Task: estimate the LAK on r²SCAN geometries result for an In atom (bonded to 6 O at 2.06 to 2.21 Å) in amorphous In-Ga-Zn-O (In:Ga:Zn = 2:1:1) (undefected host, quenched structure no. 4) (remark: such values missed their lab check, which had only other elements; a learned potential made the glass).
Answer: ¹¹⁵In C_Q -153 MHz

Task: estimate the HSE06 on r²SCAN geometries result for an In atom (bonded to 5 O at 2.08 to 2.35 Å) in amorphous In-Ga-Zn-O (In:Ga:Zn = 1:1:2) (undefected host, quenched structure no. 4) (remark: such values missed their lab check, which had only other elements; a learned potential made the glass).
Answer: ¹¹⁵In C_Q -262 MHz

Q: What does LAK on r²SCAN geometries give for an In atom (bonded to 4 O and 1 H; to 5 O without the defect; 1.90 Å from the defect) at an O vacancy holding one H (charge +1; as H on metal; the missing O was bonded to 2 In and 2 Zn; nearest metals Zn at 1.8 Å, In at 2.1 Å, In at 2.5 Å, Zn at 2.6 Å and In at 3.1 Å) in amorphous In-Ga-Zn oxide (In:Ga:Zn = 3:1:2) (remark: such values missed their lab check, which had only other elements; a learned potential made the glass)?
A: The ¹¹⁵In C_Q is -102 MHz.

Q: What does r²SCAN give for an In atom (bonded to 6 O at 2.06 to 2.34 Å) in In2O3 in the amorphous state (undefected host, quenched structure no. 3) (remark: such values missed their lab check, which had only other elements; a learned potential made the glass)?
A: The ¹¹⁵In C_Q is 204 MHz and the electric field gradient asymmetry parameter is 0.52.

Task: estimate the LAK on r²SCAN geometries result for an In atom (bonded to 6 O at 2.09 to 2.38 Å) in InGaZnO4 in the amorphous state (undefected host, quenched structure no. 2) (remark: such values missed their lab check, which had only other elements; a learned potential made the glass).
Answer: ¹¹⁵In C_Q 192 MHz

Q: What does r²SCAN with semicore states give for an In atom (bonded to 6 O at 2.07 to 2.53 Å) in amorphous In-Ga-O with In:Ga = 1:2 (undefected host, quenched structure no. 1) (remark: such values missed their lab check, which had only other elements; a learned potential made the glass)?
A: The ¹¹⁵In C_Q is 266 MHz.

Task: estimate the HSE06 on r²SCAN geometries result for an In atom (with a share of the trapped electrons; neighbours O at 2.12, 2.24, 2.31 and 2.32 Å; nearest metal In at 3.04 Å; 1.41 Å from the defect) at an O vacancy (charge 0; the missing O was bonded to 3 In; nearest metals In at 1.4 Å, In at 2.1 Å, In at 2.4 Å, In at 3.3 Å and In at 3.3 Å) in amorphous In-Zn-O with In:Zn = 2:1 (remark: such values missed their lab check, which had only other elements; a learned potential made the glass).
Answer: ¹¹⁵In C_Q -228 MHz and electric field gradient asymmetry parameter 0.50

Task: estimate the LAK on r²SCAN geometries result for an In atom (bonded to 5 O; 3.83 Å from the defect) at an O vacancy (charge +2; the missing O was bonded to 1 Ga and 2 Zn; nearest metals Zn at 2.4 Å, Zn at 2.5 Å, Ga at 2.7 Å, In at 2.9 Å and Ga at 3.4 Å) in amorphous In-Ga-Zn-O (In:Ga:Zn = 5:1:3) (remark: such values missed their lab check, which had only other elements; a learned potential made the glass; the sign means little, as η is near 1).
Answer: ¹¹⁵In C_Q -233 MHz

Task: estimate the r²SCAN with semicore states result for an In atom (bonded to 5 O at 2.06 to 2.19 Å) in amorphous In-Ga-Zn oxide (In:Ga:Zn = 4:2:3) (defect-free, quenched sample 6) (remark: such values missed their lab check, which had only other elements; a learned potential made the glass).
Answer: ¹¹⁵In C_Q 191 MHz

Task: estimate the LAK on r²SCAN geometries result for an In atom (bonded to 6 O; 2.78 Å from the defect) at interstitial H (charge -1; as a hydroxyl; nearest metals In at 2.6 Å, In at 2.7 Å, In at 2.8 Å, In at 2.9 Å and In at 3.1 Å) in amorphous In-Ga oxide (In:Ga = 3:1) (remark: such values missed their lab check, which had only other elements; a learned potential made the glass; it may ionize in a larger cell; metals trap two of the electrons, and in HSE06 such forms are almost never as stable as charge +1; the sign means little, as η is near 1).
Answer: ¹¹⁵In C_Q 128 MHz

Q: What does r²SCAN give for an In atom (with a share of the trapped electrons; neighbours O at 2.09, 2.12, 2.19 and 2.25 Å; nearest metal Zn at 3.02 Å; 2.27 Å from the defect) at an O vacancy (charge 0; the missing O was bonded to 2 In and 2 Zn; nearest metals Zn at 2.1 Å, In at 2.3 Å, Zn at 2.3 Å, In at 2.5 Å and Zn at 2.9 Å) in amorphous In-Ga-Zn-O (In:Ga:Zn = 5:1:6) (remark: such values missed their lab check, which had only other elements; a learned potential made the glass; it may ionize in a larger cell)?
A: The ¹¹⁵In C_Q is 214 MHz and the electric field gradient asymmetry parameter is 0.73.

Task: estimate the HSE06 on r²SCAN geometries result for an In atom (bonded to 5 O at 2.09 to 2.23 Å) in amorphous In-Ga-Zn-O (In:Ga:Zn = 1:3:2) (undefected host, quenched structure no. 3) (remark: such values missed their lab check, which had only other elements; a learned potential made the glass).
Answer: ¹¹⁵In C_Q -126 MHz